Simulation summary

HfWSi$_2$O$_8$ (space group C2/m, #12)
functional: DFT-LDA
electronic DOS in a window of about ±0.4 eV centered on the Fermi energy: 0.234 states/eV per atom

orthorhombic ruthenium diboride
functional: AM05
electronic DOS in a window of about ±0.4 eV centered on the Fermi energy: 0.239 states/eV per atom

klockmannite CuSe (space group P63/mmc)
functional: rev-vdW-DF2
electronic DOS in a window of about ±0.4 eV centered on the Fermi energy: 0.396 states/eV per atom

Ti (space group Fm-3m)
functional: DFT-LDA
electronic DOS in a window of about ±0.4 eV centered on the Fermi energy: 1.713 states/eV per atom

C14 HfOs$_2$
functional: DFT (PBEsol)
electronic DOS in a window of about ±0.4 eV centered on the Fermi energy: 0.866 states/eV per atom

pyrite-type copper disulphide, input structure: Pa-3
functional: r2SCAN+D3(BJ)
electronic DOS in a window of about ±0.4 eV centered on the Fermi energy: 0.458 states/eV per atom

Hf$_2$Zr$_3$Ti$_3$N$_8$ (space group P2/m, #10)
functional: PW91
electronic DOS in a window of about ±0.4 eV centered on the Fermi energy: 0.364 states/eV per atom

ZrTi$_6$N$_7$ (space group R$\bar{3}$m, #166)
functional: DFT-LDA
electronic DOS in a window of about ±0.4 eV centered on the Fermi energy: 0.417 states/eV per atom